Calculated properties

Formula, Space group, Theory, Mean distance from Ga to its 12 nearest neighbours [Å]
Pd8CdGa3, "P1, No. 1", r²SCAN, 2.822
ordered TiAuAl1.5Ga0.5, "Fmmm, No. 69", r²SCAN, 2.814